DFT results

BaFeO6Ru (P312) by r²SCAN+U => N(EF) 0.15 per eV per atom
V4O7F5 (C2) by r²SCAN+U => N(EF) 0.21 per eV per atom
CoSb2Ti4 (I4/mcm) by r2SCAN meta-GGA => N(EF) 0.45 per eV per atom
CuNiPdSn (I-4m2) by r2SCAN meta-GGA => N(EF) 0.42 per eV per atom
CaGa6La5 (Cmmm) by r2SCAN meta-GGA => N(EF) 0.53 per eV per atom
CrMnCo2 (P4/mmm) by r2SCAN meta-GGA => N(EF) 0.90 per eV per atom
Ba4CrO12Ta3 (Im-3m) by r²SCAN+U => N(EF) 0.18 per eV per atom
Mo6PrS8 (R-3) by r2SCAN meta-GGA => N(EF) 0.40 per eV per atom
PdRu4Ti5 (P4/mmm) by r2SCAN meta-GGA => N(EF) 0.72 per eV per atom
Se4Ta3 (P6_3/m) by r2SCAN meta-GGA => N(EF) 0.42 per eV per atom
Ta6NiSn2 (P-62m) by r2SCAN meta-GGA => N(EF) 0.51 per eV per atom
Sc6PTe3Se2 (C2/m) by r2SCAN meta-GGA => N(EF) 0.52 per eV per atom
Cr2V3W6 (C2/m) by r2SCAN meta-GGA => N(EF) 0.43 per eV per atom
GeRu (Pnma) by r2SCAN meta-GGA => N(EF) 0.75 per eV per atom
AlFe3Ni12 (P4/mmm) by r2SCAN meta-GGA => N(EF) 0.52 per eV per atom
Re3Sc2Si4 (P4_12_12) by r2SCAN meta-GGA => N(EF) 0.25 per eV per atom
NbPd14Zn (P4/mmm) by r2SCAN meta-GGA => N(EF) 0.86 per eV per atom
Ba4BrSe3 (I4/mmm) by r²SCAN+rVV10 => N(EF) 0.27 per eV per atom
CoHf2Sc (Cmcm) by r2SCAN meta-GGA => N(EF) 0.98 per eV per atom
AsBa2GaSb (P2_1/m) by r²SCAN+rVV10 => N(EF) 0.42 per eV per atom
Fe3GeRh4 (P4/mmm) by r2SCAN meta-GGA => N(EF) 0.37 per eV per atom
La3Mg (I4/mmm) by r2SCAN meta-GGA => N(EF) 1.13 per eV per atom
Al4AuY (Cmcm) by r2SCAN meta-GGA => N(EF) 0.27 per eV per atom
Cu5Pd6Pt (Cmmm) by r2SCAN meta-GGA => N(EF) 0.73 per eV per atom
NNbSnTi (P-6m2) by r2SCAN meta-GGA => N(EF) 0.43 per eV per atom
Y5MgSe6 (C2/m) by r2SCAN meta-GGA => N(EF) 0.40 per eV per atom
CaCoGa3 (I4mm) by r2SCAN meta-GGA => N(EF) 0.59 per eV per atom
Mn2Na2Te6V (C2/m) by r²SCAN+rVV10 => N(EF) 0.41 per eV per atom
Ca2RhIr4B4 (Fmmm) by r2SCAN meta-GGA => N(EF) 0.38 per eV per atom
Pt3Sc3Zn (Cmcm) by r2SCAN meta-GGA => N(EF) 0.64 per eV per atom
Ga2Ru3Ti (P4/mmm) by r2SCAN meta-GGA => N(EF) 0.65 per eV per atom
Al2Au3Mg3 (P6_3/mcm) by r2SCAN meta-GGA => N(EF) 0.30 per eV per atom